Calculated properties

TiSnPt2S8 in P3m1
functional: r2SCAN+rVV10
lattice parameter along the a axis: 3.547 angstrom
c: 22.12 angstrom

Rb2TcCl6 in Fm-3m, Br_Cl defect, 1 in 24
functional: r2SCAN
lattice parameter along the a axis: 9.935 angstrom
average distance from the impurity site to its closest neighbour: 2.483 angstrom
ΔV_atom/V_atom: 0.819 %

CaYAuAg in F-43m
functional: r2SCAN
lattice parameter along the a axis: 7.208 angstrom
density ρ: 7.695 g/cm^3
mean nearest-neighbour distance: 3.121 angstrom
shortest interatomic distance: 3.121 angstrom

CsMgP in P4/nmm
functional: HSE06
lattice parameter along the a axis: 4.507 angstrom
c: 8.734 angstrom
density ρ: 3.522 g/cm^3
mean nearest-neighbour distance: 2.955 angstrom
average distance from Cs to its 18 nearest neighbors: 4.049 angstrom

CrCoPt2 in P4/mmm, Cu substituting for Co, 1 in 8
functional: r2SCAN
lattice parameter along the a axis: 3.884 angstrom
c: 3.700 angstrom
doped-site bond distance d_avg, averaged over the 12 nearest neighbours: 2.706 angstrom
ΔV_atom/V_atom: 0.472 %

In2Ga3P3As2 in Cm, Cd_Ga defect (site 2 of 3), 1 in 9
functional: r2SCAN
lattice parameter along the a axis: 7.025 angstrom
b-axis lattice constant: 4.059 angstrom
c: 16.77 angstrom
doped-site bond distance d_avg, averaged over the 4 nearest neighbours: 2.571 angstrom
ΔV_atom/V_atom: 1.072 %

Sc3InAl2N6 in C2/m
functional: r2SCAN
lattice parameter along the a axis: 13.45 angstrom
b-axis lattice constant: 3.123 angstrom
c: 6.199 angstrom

NbMoSi in P31m, Ga_Si defect (9-fold site), 1 in 9
functional: r2SCAN
lattice parameter along the a axis: 6.936 angstrom
c: 3.335 angstrom
doped-site bond distance d_avg, averaged over the 9 nearest neighbours: 2.699 angstrom
ΔV_atom/V_atom: 0.482 %

In3Ga4AlN8 in R3m, Hg substituting for In (site 2 of 3), 1 in 9
functional: r2SCAN
lattice parameter along the a axis: 3.285 angstrom
c: 65.68 angstrom
doped-site bond distance d_avg, averaged over the 4 nearest neighbours: 2.232 angstrom
ΔV_atom/V_atom: 0.035 %

BaIrSbF in P4/nmm
functional: r2SCAN
lattice parameter along the a axis: 4.312 angstrom
c: 9.720 angstrom
density ρ: 8.643 g/cm^3
mean nearest-neighbour distance: 2.631 angstrom
average distance from Ir to its 4 nearest neighbors: 2.621 angstrom

InAsS4 in I-4, Ga_In defect, 1 in 5
functional: r2SCAN
lattice parameter along the a axis: 5.790 angstrom
c: 9.272 angstrom
doped-site bond distance d_avg, averaged over the 4 nearest neighbours: 2.298 angstrom
ΔV_atom/V_atom: -1.535 %

ZrSn3S7Se in Pm
functional: HSE06+D3
lattice parameter along the a axis: 8.789 angstrom
b-axis lattice constant: 3.663 angstrom
c: 8.896 angstrom
density ρ: 4.356 g/cm^3
mean nearest-neighbour distance: 2.556 angstrom
β (conventional cell): 92.25 deg

Ga7P3As4 in Imm2, Sn substituting for Ga (site 4 of 7), 1 in 14
functional: r2SCAN
lattice parameter along the a axis: 4.000 angstrom
b-axis lattice constant: 3.969 angstrom
c: 39.13 angstrom
doped-site bond distance d_avg, averaged over the 4 nearest neighbours: 2.583 angstrom
ΔV_atom/V_atom: 2.547 %

WV2O6 in P4_2/mnm, Cd_W defect, 1 in 4
functional: PBEsol
lattice parameter along the a axis: 4.614 angstrom
c: 8.798 angstrom
doped-site bond distance d_avg, averaged over the 6 nearest neighbours: 2.204 angstrom
ΔV_atom/V_atom: 1.521 %

In4Sn5 in C2/m
functional: r2SCAN
lattice parameter along the a axis: 9.905 angstrom
b-axis lattice constant: 4.805 angstrom
c: 10.29 angstrom
density ρ: 7.202 g/cm^3
mean nearest-neighbour distance: 3.195 angstrom
β (conventional cell): 97.39 deg

In2AlN3 in Cm, Si_Al defect (site 1 of 2), 16.7% Si
functional: r2SCAN
lattice parameter along the a axis: 12.36 angstrom
b-axis lattice constant: 3.370 angstrom
c: 8.188 angstrom
doped-site bond distance d_avg, averaged over the 4 nearest neighbours: 1.820 angstrom
ΔV_atom/V_atom: -0.103 %